Calculated properties

crystal	symmetry	system	method	result
orthorhombic FeCoAl₂	Pmma, orthorhombic	-	DFT (r2SCAN)	a-axis lattice constant 4.037 Å; lattice parameter b 2.813 Å; lattice constant c 8.051 Å
ilmenite-type zinc metatitanate	-	Ag at the Ti position, 1 in 8	DFT (r2SCAN)	a-axis lattice constant 5.094 Å; lattice constant c 13.91 Å; average of the 6 shortest interatomic distances from the doping site 2.097 Å; atomic volume change ΔΩ/Ω_0 1.172 %
rhombohedral Mg₂Pb₂SnS₅	R3m, rhombohedral	P at the S position (site 1 of 5), 1 in 15	DFT (r2SCAN)	a-axis lattice constant 3.948 Å; lattice constant c 50.02 Å; average of the 6 shortest interatomic distances from the doping site 2.755 Å; atomic volume change ΔΩ/Ω_0 -0.514 %
rhombohedral Co₃ZnC	R3̄m, rhombohedral	-	DFT (r2SCAN)	a-axis lattice constant 5.317 Å; lattice constant c 6.514 Å